DFT results

According to HSE, the (10-10) surface of K-Na compound KNa2 in P63/mmc (6.3 Å film) has a work function of 2.51 eV.

According to r²SCAN, the (001) surface of Ra2PdO3 in Immm (6.7 Å film) has a surface formation energy of 0.44 J/m^2.

At the MS-B86bl level, a (0001) slab of Co-Cu compound CoCu4 (about 10 Å thick ({111} on the underlying cubic axes), with Fe for the outermost Cu) shows a density of electronic states g(E) within roughly 0.2 eV on either side of the Fermi level of 0.738 states/eV per atom, a spin polarization around the Fermi energy of -57.35 % and a largest local spin magnetic moment μ_spin of 2.841 Bohr magnetons.

At the HSE level, the (010) surface of Ga3Al2N2Sb3 in Cm (5.7 Å film) shows an E_vac − E_VBM of 5.29 eV.

At the DD-PBE0 level, a neutral vacant K site (site 2 of 2) in K4Ag2SbBi in Amm2 (32-atom cell) (remark: doubtful) shows a net μ_spin per cell of 1 Bohr magnetons.

At the optB88-vdW level, the (010) surface of ordered Ga0.5Al0.5BP2 in Cm (3.5 Å film) shows a calculated min. direct gap of 1.740 eV.

According to PET-MAD-S 1.6 (machine-learned potential), KNa2YBr3Cl3 in P1 has a volume of 30.8 Å^3/atom.

At the r²SCAN level, the (110) surface of Ti3Sn in Cmcm (10.0 Å film) shows a surface formation energy of 1.63 J/m^2.

According to DFT-LDA, the (11-20) surface of calcium oxide (CaO) in P63/mmc (9.9 Å film) has a calculated min. direct gap of 2.516 eV. In experiments on bulk CaO (NaCl type, Fm-3m), the smallest direct gap is 6.88 eV (single crystal, 2 K, direct gap at X point).

According to r²SCAN, In at the Zn position (next to 2 Cu and 10 Zn) in Cu-Zn compound CuZn8 in I4/mmm (1 in 24) has an energy of substitution of 0.69 eV.

According to GGA-PBEsol, the (100) surface of manganese iron sulfide (MnFeS3) in P21/m (11.1 Å film) has an average nearest-neighbor distance ⟨dNN⟩ of 2.201 Å, a height difference between the highest and lowest nuclei in the film of 10.37 Å and a separation of the closest pair of atoms of 2.075 Å.

According to HSE, Ca at the Sr position (20-fold site) in Sr-Cu compound SrCu3 in C2/m (1 in 9) has a density of electronic states g(E) within roughly 0.4 eV on either side of the Fermi level of 0.351 states/eV per atom.

According to HSE, Cd3S2Se in P63mc has a calculated min. direct gap of 1.792 eV.

According to GGA-PBEsol, Na substituting for Ge in Cu2GeS3 in Imm2 (1 in 5) has a density of electronic states g(E) within roughly 0.4 eV on either side of the Fermi level of 0.377 states/eV per atom.

According to HSE, ordered PbSnTe1.5S0.5 in P4/mmm has a calculated E_gap of 0.00 eV.

According to HSE, molybdenum cobalt silicide (MoCo2Si3) in R3m has a calculated E_gap of 0.69 eV.